Calculations on RbLi₂BrCl₂ (Immm, No. 71) (uniaxial strain ε = +0.8% along [010]) with HSE06 yield a computed energy gap of 6.06 eV.